{"compound": "tetragonal CaBe₂N₂(103) surface", "space_group": "I4/mcm, no. 140", "method": "DFT-r2SCAN", "surface energy [J/m^2]": 1.28}
{"compound": "orthorhombic Mg₃HgO₄", "space_group": "Pmn2₁, no. 31", "method": "r2SCAN+rVV10", "E_form [eV atom⁻¹]": -2.24}